Computed values

We ran r2SCAN on an In atom (bonded to 5 O; to 6 O without the defect; 3.10 Å from the defect) at interstitial H (charge +1; as a hydroxyl; nearest metals Ga at 2.3 Å, Ga at 2.6 Å, In at 2.8 Å, In at 3.1 Å and In at 3.1 Å) in amorphous InGaZnO4 generated with a cooling rate of 3 K/ps (remark: such values missed their lab check, which had only other elements; a learned potential made the glass) and found that its ¹¹⁵In NQCC (C_Q) is -218 MHz and its EFG asymmetry parameter η is 0.46.